## Pd2Si [P63/mmc], at 1.5 GPa
r2SCAN results
dilatation ΔV/V: -0.833 %

## TiSnSi2O8 [#143], at 3 GPa
PBEsol results
dilatation ΔV/V: -8.984 %